First-principles data

* ZrSe3 (zirconium selenide) [P21/m, #11]: QSGW minimum vertical gap E_g,dir in qsGW 1.42 eV
* ScCoC2 (scandium cobalt carbide) [P4/nmm, #129], (211) surface plane, nonmagnetic calculation: r²SCAN specific surface energy 2.1 J m-2
* Ti2InN [P63/mmc], interstitial Se: r²SCAN net spin moment change of the simulation cell after inserting one selenium atom 0.00 μ_B
* LuNiGe2 [Immm], (105) surface: r²SCAN (remark: on (105), next to Lu and Ni) final-state energy for H2S dissociation onto adjacent sites (r2SCAN) -1.32 eV
* Ca23Hf4MoO32 [Cmmm]: HSE calculated band-gap energy 1.6 eV
* SbB31N32 [Imm2, #44]: HSE06+D3 calculated energy gap including spin-orbit interaction 1.56 eV, density ρ 2.55 g/cm³, E_compound − E_competing phases 189 meV/atom
* Zr2RuGa3 [P63/mmc], (10-11) surface: r²SCAN specific surface energy 1.8 J m-2
* BaCaSi [Pnma], interstitial Zn: the study of a defect (r2SCAN, against HSE06's band edges) defect formation energy for a midgap Fermi level, minimized over the allowed atomic chemical potentials 0.96 eV, interstitial E_f at E_F = E_g/2 (elemental chemical potential) 0.70 eV
* La2HfN3 (lanthanum hafnium nitride) [C2/c, #15]: r²SCAN heat of formation -1.6 eV per atom
* Ta24W7Bi intermetallic [Fmmm, #69]: r²SCAN bulk modulus B 216 GPa
* La2AgCuW4O16 [P1, #1]: HSE calculated smallest valence-to-conduction band separation at the same k-point 3.07 eV, calculated energy gap including spin-orbit interaction 2.93 eV, density ρ 7.23 g/cm³, E_compound − E_competing phases 20 meV/atom
* Hf4ZnN2 [Cmcm], (131) surface: r²SCAN specific surface energy 2.1 J m-2
* Gd7InNb8O32 (gadolinium indium niobium oxide) [C2, #5]: HSE calculated band-gap energy 4.9 eV
* CuHg2InSe4 (copper mercury indium selenide) [Cm, #8]: r2SCAN+rVV10 magnetization M 0.0 μB/atom
* Nb2S3 (niobium sulfide) [P21/m, #11]: r2SCAN+rVV10 bulk modulus B 94 GPa
* NiPdSi2 [Pmc21], (110) surface: r²SCAN (remark: on (110), nearest to Si) r2SCAN H2S* dissociation barrier 0.05 eV, energy of the H2S dissociation transition state with the r2SCAN functional -0.358 eV